Computed values

Q: What does PBE give for CuAg<sub>2</sub>Sn (Fm-3m, no. 225) (at p = 12 GPa) (remark: doubtful)?
A: The average band velocity magnitude at E<sub>F</sub> is 12.14 10⁵ m/s.